Calculated properties

At the DFT-r2SCAN level, Pt3Ge [Imma, #74] shows an average Bader volume of Pt of 16.8 Å^3 and an average Bader volume of Ge of 11.2 Å^3.